Simulation summary

- Sc₆Fe₃Zn₃BC₂ (space group C2/m, #12): hybrid DFT (HSE06) electronic density of states near the Fermi level (within about 0.4 eV) 0.265 states/eV per atom
- WAl12 (space group Im-3): v2-sregTM (remark: doubtful) electronic density of states near the Fermi level (within about 0.4 eV) 0.323 states/eV per atom
- Zr₅TiC₆ (space group C2/m, #12): HISS electronic density of states near the Fermi level (within about 0.4 eV) 0.091 states/eV per atom
- Ir₄InSe₈ (space group I-4m2, #119): DFT (r2SCAN) electronic density of states near the Fermi level (within about 0.4 eV) 0.503 states/eV per atom
- Mg₄Pt₅Al (space group P4/mmm, #123): DFT-PBEsol electronic density of states near the Fermi level (within about 0.4 eV) 0.246 states/eV per atom
- VSnPtS₆ (space group Cm, #8): rVV10 electronic density of states near the Fermi level (within about 0.4 eV) 0.425 states/eV per atom, spin polarization ratio near the Fermi energy 70.02 %, maximum spin magnetic moment on a single atom 1.103 μB
- MoRu₂Ni (space group P4/mmm, #123), substitutional palladium on the nickel site, site fraction 1/8: HISS electronic density of states near the Fermi level (within about 0.4 eV) 0.391 states/eV per atom
- Nb₂W₃Si₃C₈ (space group P3m1, #156), substitutional indium on the niobium site (site 1 of 2), In doping level: 12.5%: r2SCAN+SOC electronic density of states near the Fermi level (within about 0.4 eV) 0.419 states/eV per atom
- SrPd₂GaSi (space group P4/nmm, #129), neutral palladium vacancy (4-fold site), simulation box of 40 atoms: MS0 electronic density of states near the Fermi level (within about 0.4 eV) 0.529 states/eV per atom
- Ag₂CuSnSe₄ (space group I-4, #82): hybrid DFT (HSE06) electronic density of states near the Fermi level (within about 0.4 eV) 0.480 states/eV per atom
- Hf₅Ga₂C₃ (space group C2/m, #12), substitutional silicon on the carbon site (site 2 of 2), site fraction 1/9: hybrid DFT (HSE06) electronic density of states near the Fermi level (within about 0.4 eV) 0.232 states/eV per atom
- Ca2Ir5B4 (space group Fmmm), neutral Ir vacancy (site 3 of 3), 44-atom cell: DFT (r2SCAN) electronic density of states near the Fermi level (within about 0.4 eV) 0.304 states/eV per atom
- Mo₂AsP (space group P-6m2, #187): N12 electronic density of states near the Fermi level (within about 0.4 eV) 0.468 states/eV per atom
- CaAuZn₃ (space group C2/c, #15), substitutional indium on the gold site, site fraction 1/6: DFT (r2SCAN) electronic density of states near the Fermi level (within about 0.4 eV) 0.429 states/eV per atom
- Ti₆Ir₇Al₁₆ (space group Fm-3m, #225): DFT (r2SCAN) (remark: doubtful) electronic density of states near the Fermi level (within about 0.4 eV) 0.497 states/eV per atom
- Pt₄Cd₃Al (space group Fmmm, #69): r2SCAN+SOC electronic density of states near the Fermi level (within about 0.4 eV) 0.245 states/eV per atom
- YZrN2 (space group R-3m), Hf substituting for Zr, 1 in 7: WC electronic density of states near the Fermi level (within about 0.4 eV) 0.222 states/eV per atom
- Zr₇TiN₈ (space group P4/mmm, #123), neutral zirconium vacancy (site 2 of 3), simulation box of 32 atoms: OFR2 electronic density of states near the Fermi level (within about 0.4 eV) 0.352 states/eV per atom
- CaLa2SbN (space group P4/mmm), neutral N vacancy, 40-atom cell: HSE12 electronic density of states near the Fermi level (within about 0.4 eV) 0.487 states/eV per atom
- Ag2ZnGeTe4 (space group I-42m), neutral Zn vacancy, 32-atom cell: r2SCAN+SOC electronic density of states near the Fermi level (within about 0.4 eV) 0.347 states/eV per atom
- Zr₃Pt₂AuAl₃ (space group P31m, #157), substitutional palladium on the platinum site, site fraction 1/6: DFT-PBEsol electronic density of states near the Fermi level (within about 0.4 eV) 0.533 states/eV per atom
- HfFePd₆ (space group P4/mmm, #123), neutral palladium vacancy (next to 4 Hf and 8 Pd), simulation box of 32 atoms: DFT (LDA) electronic density of states near the Fermi level (within about 0.4 eV) 0.726 states/eV per atom, spin polarization ratio near the Fermi energy -35.42 %, net spin magnetization integrated over the cell 16.93 μB, maximum spin magnetic moment on a single atom 3.318 μB
- LaAuCu₄ (space group F-43m, #216), neutral lanthanum vacancy, simulation box of 24 atoms: DFT-PBEsol electronic density of states near the Fermi level (within about 0.4 eV) 0.450 states/eV per atom
- V₂ZnN (space group P6₃/mmc, #194), neutral nitrogen-on-zinc antisite defect, simulation box of 32 atoms: vdW-DF3-opt1 electronic density of states near the Fermi level (within about 0.4 eV) 0.658 states/eV per atom
- Hf₃Fe₂Ni (space group P4/mmm, #123): HSE12 electronic density of states near the Fermi level (within about 0.4 eV) 0.408 states/eV per atom
- La₂IrGe₃ (space group P6/mmm, #191), substitutional hafnium on the lanthanum site (next to 12 Ge), site fraction 1/8: MVS electronic density of states near the Fermi level (within about 0.4 eV) 0.377 states/eV per atom
- Li2MgIrO4 (space group P2/m), neutral Li vacancy (site 2 of 2), 32-atom cell: DFT (r2SCAN) electronic density of states near the Fermi level (within about 0.4 eV) 0.271 states/eV per atom, spin polarization ratio near the Fermi energy -77.04 %, maximum spin magnetic moment on a single atom 0.753 μB
- Ge₃SiC (space group Cm, #8): r2SCAN+D3(BJ)-ATM electronic density of states near the Fermi level (within about 0.4 eV) 0.043 states/eV per atom
- Ti2NbRuAl4 (space group Pmmm), W substituting for Nb, 1 in 4: BLYP electronic density of states near the Fermi level (within about 0.4 eV) 0.654 states/eV per atom
- VFe₅S₈ (space group Pm, #6): SCAN+rVV10 electronic density of states near the Fermi level (within about 0.4 eV) 0.624 states/eV per atom
- Ca₂MgPd₃Sb₄ (space group P-4m2, #115): DFT-PBEsol electronic density of states near the Fermi level (within about 0.4 eV) 0.357 states/eV per atom
- TiSnTaS₆ (space group Cm, #8), neutral sulfur self-interstitial, simulation box of 27 atoms: DFT (r2SCAN) electronic density of states near the Fermi level (within about 0.4 eV) 0.353 states/eV per atom